According to DFT-r2SCAN, Y4Pd3 [#166] has a nearest-neighbour Y–Pd distance of 3.00 Å.